DFT results

fifth transition state in the aqueous oxidation of the In-P bond of In(OH)2(H2O)-PH2 (a cluster model of InP) by H2O2, 3 further explicit waters, etchant at 1 mol/L, multistep oxidation; at this point: 2 H transfers / B3LYP-D4/C-PCM / interatomic distance r(In-P) for the bond to the departing group: 2.660 Å / imaginary frequency magnitude: 734 cm⁻¹
gas-phase dissociative electron attachment e⁻ + SiF3(OEt) → SiF2(OEt)⁻ + F / r²SCAN-D4//ωB97X-D3(BJ) (remark: not checked against measurements) / 0 K thermochemical threshold energy: 5.06 eV